Calculated properties

Co3CuSn4 [P3m1] by HISS -> theoretical band gap 0.00 eV